Si(OEt)4 adsorbed on bare TiN(100), molecular adsorbate, areal density 0.86 nm⁻²
functional: vdW-DF2
closest bonding distance of adsorbate O to surface Ti: 2.12 angstrom